| Compound | Space group | System | Method | Voronoi spin population of the atom [electrons] |
|---|---|---|---|---|
| monoclinic HfO2 | P21/c, monoclinic | Sc–vacancy complex (Sc(Hf)–V(O)), charge 0, spin 1/2, on the O site with 3 Hf at a mean 2.08 Å, about C1 symmetry, nucleus: Sc with 6 O at 2.05 to 2.23 Å, part of the defect, 4.1 Å from the atom with the most spin | DD-PBE0 on HSE06 geometries | 0.155 |